[r²SCAN] TlMo6O17 (P-3m1), (0001) surface, ending in half a plane of Tl over O: out-of-plane displacement of outer thallium atoms (positive away from the slab centre) = -0.23 Å